First-principles data

zero-bias junction of w-Al0.67Sc0.33N(0001) with Ti-terminated TiN(111) on both sides, 8 cation planes thick, ordered alloy with zigzag chains of the rarer cation, rock-salt TiN strained to fit the film, single domain, with 1/3 O added for each outermost cation at its top interface, polarized toward the top interface; HSE06 band edges on the r2SCAN+rVV10 line-up (remark: this method missed its lab check; the electrode is strained by up to 5.6%); electron barrier (interface that the polarization points away from): 1.00 eV; electron barrier (interface that the polarization points toward): 1.92 eV; hole barrier (interface that the polarization points away from): 3.28 eV; hole barrier (interface that the polarization points toward): 2.35 eV
wurtzite Zn0.67Mg0.33O(0001) sandwiched between short-circuited W-terminated WN(0001) electrodes, 8-cation-plane film, minority cations ordered in zigzag chains, NiAs-prototype WN strained to the film's in-plane lattice, single domain; LDA on r2SCAN+rVV10 geometries (remark: the same calculation in HSE06 missed its lab check; an interface reacted; carriers spilled into the film in r2SCAN+rVV10, so barriers and fields reflect a pinned band edge, not the interface); electron barrier (interface that the polarization points away from): -0.68 eV; electron barrier (interface that the polarization points toward): -0.84 eV; hole barrier (interface that the polarization points away from): 2.34 eV; hole barrier (interface that the polarization points toward): 2.50 eV
MFM capacitor at V = 0 (film: Pca21 HfO2 (111), both electrodes: Ru (0001)), 6 cation planes thick, hcp Ru strained to fit the film, abrupt single-domain model, polarization counted from cubic fluorite, with 1 O added for each outermost cation at its top interface, polarized away from the top interface; TASK on r2SCAN+rVV10 geometries (remark: the same calculation in HSE06 missed its lab check); electron barrier (interface that the polarization points away from): 3.65 eV; electron barrier (interface that the polarization points toward): 2.84 eV; hole barrier (interface that the polarization points away from): 2.10 eV; hole barrier (interface that the polarization points toward): 2.91 eV
shorted capacitor of polar (Pca21) ZrO2 (001) on Ti-ended TiN(111) and under Mo(110), 8 cation planes thick, rock-salt TiN and bcc Mo strained to fit the film, abrupt single-domain model, polarization counted from cubic fluorite, polarized away from the top interface; RPBE on r2SCAN+rVV10 geometries (remark: the same calculation in HSE06 missed its lab check; a band edge is near the Fermi level in r2SCAN+rVV10, so carriers may spill into the film; electrons in the film probably pin an interface's barrier); electron barrier (interface that the polarization points away from): 1.17 eV; electron barrier (interface that the polarization points toward): 0.20 eV; hole barrier (interface that the polarization points away from): 2.79 eV; hole barrier (interface that the polarization points toward): 3.77 eV
MFM capacitor at V = 0 (film: Pca21 ZrO2 (001), both electrodes: Pd (111)), 8 cation layers thick, fcc Pd strained to match the film, abrupt interfaces, single domain, polarization referenced to cubic fluorite; TASK on r2SCAN+rVV10 geometries (remark: the same calculation in HSE06 missed its lab check; the electrode is strained by up to 5.9%); electron barrier (interface that the polarization points away from): 2.55 eV; electron barrier (interface that the polarization points toward): 3.25 eV; hole barrier (interface that the polarization points away from): 2.56 eV; hole barrier (interface that the polarization points toward): 1.85 eV
MFM capacitor at V = 0 (film: Pca21 Hf0.5Zr0.5O2 (001), both electrodes: TiN (111) with Ti termination), 8 cation planes thick, ordered alloy, rock-salt TiN strained to fit the film, abrupt single-domain model, polarization counted from cubic fluorite, with Sc in place of all the outermost cations and 1/2 O removed for each outermost cation at its top interface, polarized away from the top interface; HSE06 band edges on the r2SCAN+rVV10 line-up (remark: this method missed its lab check; the film became distorted at an interface); electron barrier (interface that the polarization points away from): 2.39 eV; electron barrier (interface that the polarization points toward): 0.81 eV; hole barrier (interface that the polarization points away from): 3.35 eV; hole barrier (interface that the polarization points toward): 4.93 eV
MFM capacitor at 0 V (ferroelectric: tetragonal P4mm PbZr0.5Ti0.5O3 (001), both electrodes: Ni (001)), 16 cation planes thick, ending in (Zr,Ti)O2 below and PbO above, ordered alloy, fcc Ni strained to fit the film, single domain, polarized toward the top interface; RPBE on r2SCAN+rVV10 geometries (remark: the same calculation in HSE06 missed its lab check); electron barrier (interface that the polarization points away from): 1.32 eV; electron barrier (interface that the polarization points toward): 0.90 eV; hole barrier (interface that the polarization points away from): 1.17 eV; hole barrier (interface that the polarization points toward): 1.60 eV
MFM capacitor at V = 0 (film: Pca21 Hf0.5Zr0.5O2 (001), both electrodes: TaN (111) with Ta termination), 8 cation planes thick, ordered alloy, rock-salt TaN strained to fit the film, abrupt single-domain model, polarization counted from cubic fluorite, with 1/2 O removed and 1/2 F added for each outermost cation at its top interface, polarized toward the top interface; RPBE on r2SCAN+rVV10 geometries (remark: the same calculation in HSE06 missed its lab check; an electrode reconstructed); electron barrier (interface that the polarization points away from): 0.73 eV; electron barrier (interface that the polarization points toward): 1.40 eV; hole barrier (interface that the polarization points away from): 3.43 eV; hole barrier (interface that the polarization points toward): 2.76 eV